Computed values

Zn-Ir-Al compound Zn5Ir6Al (Immm), ε_[100] = +2%, uniaxial
functional: mBEEF
density of states within about 0.4 eV of the Fermi level: 0.718 states/eV per atom

B5Al3PSb7 (Pmm2), ε_[100] = -1.6%, uniaxial
functional: r2SCAN
density of states within about 0.4 eV of the Fermi level: 0.073 states/eV per atom
energy relative to the unstrained cell: 2.343 meV/atom
uniaxial stress, positive in tension: -2.140 GPa

rubidium molybdenum tungsten chloride (Rb2MoWCl12) (R-3m), +4.5% (0001) biaxial strain
functional: PBEsol
remark: doubtful: the average over energy may be far from the value at the Fermi level itself, and can even change the other way
density of states within about 0.4 eV of the Fermi level: 0.562 states/eV per atom

manganese selenide (Mn3Se4) (P63/m), nonmagnetic calculation
functional: SCAN
density of states within about 0.4 eV of the Fermi level: 0.830 states/eV per atom

H6NiO3F3 (R3m)
functional: PBEsol
density of states within about 0.4 eV of the Fermi level: 0.201 states/eV per atom
spin polarisation near the Fermi level: 98.08 %

Nb-Mn-Ni compound NbMn8Ni3 (P3m1)
functional: r2SCAN
remark: doubtful
density of states within about 0.4 eV of the Fermi level: 0.942 states/eV per atom
spin polarisation near the Fermi level: -33.19 %
shear modulus (Hill average): 36.64 GPa
Young's modulus (Hill average): 87.69 GPa
elastic constant C11: 64.70 GPa
elastic constant C12: 4.88 GPa

Cu6MgGe (Amm2)
functional: r2SCAN
density of states within about 0.4 eV of the Fermi level: 0.274 states/eV per atom
energy relative to the P4/mmm order: 4.876 meV/atom

calcium tin cadmium oxide (CaSn2Cd3O6) (P4mm)
functional: MN15-L
density of states within about 0.4 eV of the Fermi level: 0.118 states/eV per atom